Simulation summary

harmonic transition-state theory on r²SCAN+rVV10//rev-vdW-DF2 gives the reaction Ru(C2H5)Cp(CO)2* → Ru(cyclo[CCHCHCHCH])(C2H5)(CO)2* + H* on Ru(0001) precovered with 10.1 O per nm² (in-plane cell area 1.59 nm²) (remark: the same calculation in rev-vdW-DF2 missed its lab check on clean surfaces' barriers; may be too fast, as any rise to the separated fragments isn't counted) a log10 of the forward rate constant in s⁻¹ (200 °C) of 1.7, a log10 of the forward rate constant in s⁻¹ (300 °C) of 4.0 and a log10 of the forward rate constant in s⁻¹ (400 °C) of 5.6.
harmonic transition-state theory on rev-vdW-DF2 gives the reaction Cu(acac)2* → Cu(CH3C(O)CHC(CH2)O)(acac)* + H* on Al-terminated θ-CuAl2(001) precovered with 2.7 C2H5 per nm² (1.83 nm² cell, acac: acetylacetonate) (remark: this method missed its lab check on clean surfaces' barriers; the surface itself rearranges; a bond is so stretched that an adsorbate may be little more than its pieces; it may split as it lands; may be too fast, as any rise to the separated fragments isn't counted) a log10 of the forward rate constant in s⁻¹ (200 °C) of 5.1, a log10 of the forward rate constant in s⁻¹ (300 °C) of 6.5 and a log10 of the forward rate constant in s⁻¹ (400 °C) of 7.4.
harmonic transition-state theory on optB88-vdW//rev-vdW-DF2 predicts that the reaction CH3C* → CH2C* + H* on Co(0001) (remark: the same calculation in rev-vdW-DF2 missed its lab check on barriers) has a log10 of the forward rate constant in s⁻¹ (200 °C) of 5.2, a log10 of the forward rate constant in s⁻¹ (300 °C) of 6.4, a log10 of the forward rate constant in s⁻¹ (400 °C) of 7.2 and a log10 of the backward rate constant in s⁻¹ (300 °C, per site at unit coverages) of 8.1.
harmonic transition-state theory on rev-vdW-DF2 predicts that NHN(ads) → N2(ads) + H(ads) on the Cu(111) surface (remark: this method missed its lab check on barriers; the saddle is mainly another motion than the bond's breaking) has a log10 of the forward rate constant in s⁻¹ (200 °C) of 9.3, a log10 of the forward rate constant in s⁻¹ (300 °C) of 10.1, a log10 of the forward rate constant in s⁻¹ (400 °C) of 10.6 and a log10 of the backward rate constant in s⁻¹ (300 °C, per site at unit coverages) of -6.2.
harmonic transition-state theory on optB88-vdW//rev-vdW-DF2 gives the decomposition of adsorbed SiH2Br2 to adsorbed SiHBr2 and adsorbed H on the silicon-terminated (10-11) face of hexagonal MoSi2 (remark: the same calculation in rev-vdW-DF2 missed its lab check on barriers; the saddle is mainly another motion than the bond's breaking; further bonds break past the saddle) a log10 of the forward rate constant in s⁻¹ (200 °C) of 9.5, a log10 of the forward rate constant in s⁻¹ (300 °C) of 9.9, a log10 of the forward rate constant in s⁻¹ (400 °C) of 10.2 and a log10 of the reaction probability per collision from the gas (300 °C) of -1.7.
harmonic transition-state theory on optB88-vdW//rev-vdW-DF2 predicts that the dissociation of adsorbed SiHF3 into adsorbed SiF3 and adsorbed H on the Ru/Si-terminated (110) surface of CsCl-type RuSi (remark: the same calculation in rev-vdW-DF2 missed its lab check on barriers; a pose with a barely broken bond is lower; the path may rise further; it probably has a faster way to split; only an estimate, as no saddle converged) has a log10 of the forward rate constant in s⁻¹ (200 °C) of 11.7, a log10 of the forward rate constant in s⁻¹ (300 °C) of 11.8 and a log10 of the forward rate constant in s⁻¹ (400 °C) of 11.9.
harmonic transition-state theory on RPBE//rev-vdW-DF2 predicts that the reaction SiH3OC(CH3)(CHC(CH3)(O))* → acac* + SiH3* on Mo(321) (acac: acetylacetonate) (remark: a lower, chelated state may have been missed; it probably has a faster way to split) has a log10 of the forward rate constant in s⁻¹ (200 °C) of 8.9, a log10 of the forward rate constant in s⁻¹ (300 °C) of 9.7 and a log10 of the forward rate constant in s⁻¹ (400 °C) of 10.2.
harmonic transition-state theory on rev-vdW-DF2 predicts that the HfSi(210) surface reaction CH3NCH2* → CH3NCH* + H* (Si-terminated slab, cell edges b < c < a) (remark: this method missed its lab check on barriers) has a log10 of the forward rate constant in s⁻¹ (200 °C) of 8.5, a log10 of the forward rate constant in s⁻¹ (300 °C) of 9.3, a log10 of the forward rate constant in s⁻¹ (400 °C) of 9.9, a log10 of the backward rate constant in s⁻¹ (300 °C, per site at unit coverages) of 8.9 and a log10 of the reaction probability per collision from the gas (300 °C) of 0.0.